Simulation summary

Calculations on triclinic Na2SiTe4 (space group P-1) with r2SCAN+rVV10 yield a D_calc of 4.05 g/cm³ and an energy of cohesion of 2.97 eV/atom. With r2SCAN+rVV10, we obtain for tetragonal CsPb2Cl4F (space group I4/mcm) a net magnetic moment μ of 0.00 μB/atom. Calculations on monoclinic chlorine nitrate (space group P21) with r2SCAN+rVV10 yield a calculated Eg of 3.49 eV. With DFT (PBEsol), we obtain for hexagonal YPd2Be3 (space group P6/mmm) an E_f of -0.52 eV/atom. Calculations on monoclinic Li2CeBr4Cl2 (space group C2/m) with DFT (r2SCAN) yield an atomic volume of 28.7 Å³/atom. With DFT (r2SCAN), we obtain for double perovskite Sr2InSbO6 a D_calc of 6.30 g/cm³, an energy above the convex hull of competing phases of -45 meV/atom and an energy of cohesion of 4.98 eV/atom. Measurements on Sr2InSbO6 (cubic, Fm-3m) find a density of 6.34 g/cm³. With hybrid DFT (HSE06), we obtain for orthorhombic RbNa2CuO2 (space group Pnnm) a calculated minimum direct band gap of 3.35 eV. With DFT (r2SCAN), we obtain for orthorhombic Li2BaSi (space group Pmmn) a highest Γ-point phonon frequency without LO–TO splitting of 404 cm⁻¹, a frequency of the lowest-lying optical mode of 55 cm⁻¹ and an rms vibrational wavenumber of 244 cm⁻¹. With DFT (r2SCAN), we obtain for tetragonal LuPd2Au (space group P42/mmc) a bulk resistivity at room temperature of 14.6 micro-ohm cm. Calculations on tetragonal Th2SbN2 (space group I4/mmm) with r2SCAN+rVV10, for the best-conducting or the mean polarisation yield a ħω_p of the lowest plasmon (most conductive polarisation or polarisation average) of 8.23 eV. With DFT (r2SCAN), we obtain for monoclinic RePCl (space group P21/c) an E_f of -0.46 eV/atom. Calculations on rhombohedral LiCr2SbO6 (space group R3) with r2SCAN+U yield a largest atom-resolved magnetic moment of 2.48 μ_B, a volume magnetization μ0M of 0.68 T and a ferromagnetic stabilization energy relative to the lowest competing magnetic order of 2 meV per magnetic atom. Calculations on BaAu2 (space group P6/mmm) with linear response in PBEsol yield a λe-ph of 0.30. With DFT (r2SCAN), we obtain for trigonal Pd2AgH2 (space group P3m1) an atomic volume of 11.0 Å³/atom. Calculations on (PCl4)(TeCl5) (space group P4/n) with hybrid DFT (HSE06) yield a calculated Eg of 2.32 eV. Calculations on cubic Zr3NbN4 (space group Pm-3m) with isotropic Eliashberg theory in PBEsol yield an isotropic Eliashberg Tc of 17.7 K.